{"compound": "MoSeTe", "space_group": "P-3m1", "system": "sheet, 2 layers", "method": "HSE06@PBE", "valence band maximum below the vacuum level [eV]": 5.54}